Computed values

[r2SCAN] Nb2Ru5CuB2 (P4/mbm): DOS at EF = 0.66 per eV per atom
[r2SCAN] Pd2RuTe2 (Ibam): DOS at EF = 0.47 per eV per atom
[r2SCAN] Zr4MoRu3 (P4/mmm): DOS at EF = 0.53 per eV per atom
[r2SCAN] CaLa2MgCo (P4/mmm): DOS at EF = 0.75 per eV per atom
[r2SCAN] Tm2Au2In (P4/mbm): DOS at EF = 0.50 per eV per atom
[r2SCAN+rVV10] GeNb2Se6 (C2/m): DOS at EF = 0.37 per eV per atom
[r2SCAN+rVV10] Y8InSb3Te4 (R-3m): DOS at EF = 0.30 per eV per atom
[r2SCAN] FeNi9Cu2 (P4/mmm): DOS at EF = 0.70 per eV per atom
[r2SCAN] TiSn2 (I4/mcm): DOS at EF = 0.37 per eV per atom
[r2SCAN] Co4RhIr (Immm): DOS at EF = 0.52 per eV per atom
[r2SCAN] HfFe6Zn6 (Immm): DOS at EF = 0.53 per eV per atom
[r2SCAN] MoPt2 (Immm): DOS at EF = 0.60 per eV per atom